First-principles data

Sn→Ru substitution (Sn in place of Ru) at the Σ3 (112)[1-10] symmetric tilt GB in CsCl-structure RuAl, 0.87 nm² per solute atom; RPBE (remark: not checked against measurements); Rice-Wang change in the work of separation per solute atom (negative if embrittling) (solute at its most stable site on either fracture surface): -2.66 eV
Lu3Ir3Ga8 (Immm), r2SCAN-optimized geometry with lattice parameters a < b < c; DFT-PBEsol; product ρλ of resistivity and mean free path (constant mean free path, along a): 16.0 ×10⁻¹⁶ Ω m²; product ρλ of resistivity and mean free path (constant mean free path, along b): 18.5 ×10⁻¹⁶ Ω m²; product ρλ of resistivity and mean free path (constant mean free path, along c): 31.8 ×10⁻¹⁶ Ω m²; product ρλ of resistivity and mean free path (constant mean free path, from the conductivity's mean over directions): 20.3 ×10⁻¹⁶ Ω m²
amorphous mixed oxide of indium, gallium and zinc in the atomic proportions 10:1:1, O atom (bonded to 3 In at 2.10 to 2.12 Å), defect-free, melt-quenched sample 4; r²SCAN with semicore states (remark: such values missed their lab check; a learned potential made the glass); quadrupole coupling C_Q of ¹⁷O: 4.85 MHz
gas-phase protolysis SiH3N(CH3)2 + N2H4 → SiH2(N(CH3)2)(NHNH2) + H2; transition-state theory with Eckart tunneling on CCSD(T)//ωB97X-D3(BJ) (remark: the same calculation in ωB97M-V missed its lab check on rates); log10 of the rate constant in cm³ molecule⁻¹ s⁻¹ (100 °C, high-pressure limit): -33.8; log10 of the rate constant in cm³ molecule⁻¹ s⁻¹ (200 °C, high-pressure limit): -30.0; log10 of the rate constant in cm³ molecule⁻¹ s⁻¹ (300 °C, high-pressure limit): -27.3; log10 of the rate constant in cm³ molecule⁻¹ s⁻¹ (400 °C, high-pressure limit): -25.4
the gas-phase dissociation Hf(MeCp)2Me → Hf(MeCp)Me + MeCp; PBE0-D3(BJ)//ωB97X-D3(BJ) (remark: not checked against measurements); bond dissociation energy at 0 K: 4.67 eV
interstitial F in amorphous In-Zn oxide (In:Zn = 1:2), at a site where it rests at charge -1 as a fluoride ion, with F bonded to In at 2.16 Å, In at 2.23 Å, Fermi level at the conduction band minimum, against ½F2; DD-PBE0 (remark: a learned potential made the glass; not checked against measurements; one site in one model); formation energy (charge -1): -3.36 eV
nickel monoaluminide (Pm-3m), freestanding (110) thin film (t = 0.61 nm), thickness: 3 atomic layers, adsorbate: N (ordered, top side only), coverage: 8.6 atoms/nm²; PBEsol on rescaled r²SCAN geometries (remark: not checked against measurements); adsorption energy per N atom (against ½ N2, negative if bound, without zero-point energy): 0.32 eV
HF adsorbate on the mixed molybdenum/nitrogen termination of beta-Mo2N(001); RPBE//rev-vdW-DF2 (remark: the same calculation in rev-vdW-DF2 missed its lab check); adsorption energy (negative if bound): -0.15 eV
gas-phase reaction HfCl4 + cyclo[OSiH2OSiH2OSiH2OSiH2] → Hf(OSiH2OSiH2OSiH2OSiH2Cl)Cl3, second reactant: a molecular model of a siloxane ring of four Si; surface modeled: silica; ωB97X-D3(BJ) (remark: the new group bends back onto the metal, which a surface may not allow); Hf-Cl distance (broken bond, in the product): 4.84 Å; Hf-Cl Mayer bond order (broken bond, in the product): 0.00; Hf-O distance (new bond in the product): 1.93 Å; Hf-O Mayer bond order (new bond in the product): 0.98; Si-Cl distance (new bond in the product): 2.03 Å; Si-Cl Mayer bond order (new bond in the product): 1.20
platinum (Fm-3m), pure shear stress on the (111) plane in the [11-2] direction; DFT-r2SCAN (remark: a lower, probably false magnetic state was set aside; run without spin, though a magnetic state lies lower at the highest stress); shortest Pt-Pt distance (among the unstrained crystal's neighbours, at the highest stress): 2.77 Å; longest Pt-Pt distance (among the unstrained crystal's neighbours, at the highest stress): 2.86 Å
nitrogen substituting for oxygen in amorphous indium zinc oxide with In:Zn = 5:1, on a threefold-coordinated O site with In neighbors at 2.06, 2.13 and 2.24 Å in the pristine host; HISS (remark: a learned potential made the glass; not checked against measurements, and a related check on crystals missed; one site in one model; includes a lasting rearrangement of the glass); transition level below conduction band (+1/-1): 0.20 eV; transition level above valence band (+1/-1): 2.62 eV
interstitial N at the metastable form of the coincidence interface of C54 TiSi2(001) with N-terminated wurtzite AlN(000-1), one solute atom per 0.79 nm², matched at 4:9 surface cells, rotated by 0.1°, AlN strained by 2.5% and 1.9%, with a the shortest axis and c the longest; DFT-PBEsol (remark: the same calculation in r2SCAN missed its lab check; an idealized interface, with no sites tried inside the AlN; the clean interface may be only metastable; the conductor would break within itself first); Rice-Wang change in the work of separation per solute atom (negative if embrittling) (solute on the TiSi2 fracture surface): 0.22 eV
the aqueous cleavage of the Si-O bond of Si(OH)2F-OSiH3 (a cluster model of SiO2) by H3PO4 with H3O⁺, 3 further explicit waters, etchant at 1 mol/L, its parts already together, associative path; LC-ωPBE-D3(BJ)/SMD//B3LYP-D4 (remark: this method missed its lab check); Gibbs energy barrier at 25 °C (largest rise from the reactants or any minimum reached first): 59.7 kJ/mol; log10 of the Eyring rate per bond in s⁻¹ (25 °C, 1 mol/L of preassociated etchant): 2.3
HfZrO4 (Pc), Y on Hf's site, net spin 2 μB at charge +1 and 1 μB at charge 0, in a metastable form at charge 0; DFT-r2SCAN (remark: the same atoms are lower as another defect; one charge would lose its carrier to a band; such values missed their lab check); effective phonon energy (charge +1, along the +1/0 configuration coordinate): 22 meV; relaxation energy (charge 0, from the geometry of charge +1): 0.78 eV; Huang Rhys factor (charge 0, from the geometry of charge +1): 20; effective phonon energy (charge 0, along the +1/0 configuration coordinate): 29 meV; emission width at 0 K (electron capture at charge +1): 0.42 eV
wurtzite Al0.67Sc0.33N with B on 8.33% of the cation sites, (0001) film at +2% biaxial strain, one quasi-random Al28Sc16B4N48 cell; HSE06 on r²SCAN+rVV10 geometries (remark: this method missed its lab check); calculated band gap (counting any defect levels): 3.44 eV
ZrAl (Cmcm), interstitial C; r²SCAN + defect scattering theory (remark: not checked against measurements); residual resistivity in the dilute limit (averaged over directions): 13.0 μΩ cm per at.%; residual resistivity in the dilute limit (along a): 7.80 μΩ cm per at.%; residual resistivity in the dilute limit (along b): 17.6 μΩ cm per at.%; residual resistivity in the dilute limit (along c): 13.6 μΩ cm per at.%
LaIrSi (P213), geometry optimized at the r²SCAN level; LAK + Boltzmann transport with a constant mean free path (remark: not checked against measurements); transverse orbital magnetoresistance Δρ/ρ (averaged over three axes, with field times mean free path at 100 T nm): 0.75 %; transverse orbital magnetoresistance Δρ/ρ (averaged over three axes, with field times mean free path at 1000 T nm): 37 %; longitudinal orbital magnetoresistance Δρ/ρ (averaged over three axes, with field times mean free path at 100 T nm): 0.34 %; longitudinal orbital magnetoresistance Δρ/ρ (averaged over three axes, with field times mean free path at 1000 T nm): 8.7 %
amorphous mixed oxide of indium, gallium and zinc in the atomic proportions 5:1:3, O atom (bonded to 3 In and 1 Zn at 1.99 to 2.28 Å) (the higher in coupling of 2 such), defect-free, melt-quenched sample 3; LAK on r²SCAN geometries (remark: such values missed their lab check; a learned potential made the glass); quadrupole coupling C_Q of ¹⁷O: 2.29 MHz
gaseous FeH(CO)4⁺, singlet, cation of: tetracarbonylhydridoiron; PBE0-D3(BJ)//ωB97X-D3(BJ); electronic energy of the triplet relative to the singlet: 0.15 eV
an isolated pair of neutral He and Rh atoms, lowest electronic state found, head-on collision, by centre-of-mass energy; scalar-relativistic Hartree-Fock (remark: not checked against measurements); distance of closest approach (at 1 eV): 1.721 Å; distance of closest approach (at 3 eV): 1.413 Å; distance of closest approach (at 10 eV): 1.112 Å; distance of closest approach (at 30 eV): 0.868 Å; distance of closest approach (at 100 eV): 0.626 Å; distance of closest approach (at 300 eV): 0.4415 Å
Si(111), with one H on each top Si atom, after replacing 2.6 H per nm² by Cl, 1.15 nm² cell; RPBE//r²SCAN+rVV10 (remark: r2SCAN+rVV10 missed its lab check on level shifts); shift of the vacuum level from the unmodified surface (against the potential deep in the slab): 0.54 eV
gaseous GeH2(OMe)2⁺, doublet, cation of: dimethoxygermane; ωB97X-D3(BJ); lowest Hirshfeld spin population on one methoxo ligand: 0.00; highest Hirshfeld spin population on one methoxo ligand: 0.96
an antiparallel bilayer of ZrSe2 in AbC CbA stacking, at -2% biaxial strain, sites lettered from the bottom, anions in capitals; r²SCAN+rVV10 (remark: not checked against measurements); energy relative to AbC AcB stacking: 68.54 meV per unit cell; interlayer spacing between the facing atomic planes: 3.671 Å
an adlayer of SiH3 on Si-terminated NbSi2(10-12), 1.53 nm² cell; rev-vdW-DF2 (remark: not checked against measurements; the surface itself rearranges; at best metastable in rev-vdW-DF2); mean formation energy per adsorbate (8.5 per nm², against SiH4(g) and H2(g)): -0.40 eV